First-principles data

formula  space group  system  functional  theoretical smallest direct gap [eV]  observed
CdS  R-3m  -  M06-SX  2.099  CdS (wurtzite, P63mc): band gap 2.45 eV
Bi4SSeTe4  R3m  +2% [11-20] uniaxial strain  HSE06  0.442  -
C10H6Se2  P-1  (001) biaxial strain, ε = +1%  r2SCAN+D3(BJ)  2.497  -
SnSi4  I41/amd  -  PBEsol  0.160  -
K2GeClBr5  I4mm  -  HSE06  2.025  -
BaSrAu2S2F2  P4mm  -  RS-DDH  1.355  -
In5BiSe9  Cm  -  HSE06+D3(BJ)  1.835  -
SrMg2As2O8  R-3  -  B1WC  5.306  -
ZnTiF6  Fm-3m  at 16 GPa  evGW0@r2SCAN  10.08  -
C8H6Te2  P21/c  at 2 GPa  rVV10  1.406  -
AgZn2GaTe4  I-42m  -  HSE06  1.643  -
CdSc2SnO6  R3  -  GW (G0W0@r2SCAN)  4.450  -